Computed values

Formula & Functional & Elastic stiffness constant C33 [GPa] & Elastic stiffness constant C44 [GPa] & VRH Poisson's ratio & Polycrystalline longitudinal elastic wave velocity vl [km s⁻¹] & Polycrystalline transverse sound velocity [km s⁻¹] & Debye temperature (elastic) [K] \\
\hline
rhombohedral ScCuO2 & DFT (PBEsol) & 397.4 & 19.44 & 0.358 & 6.757 & 3.179 & 458.7 \\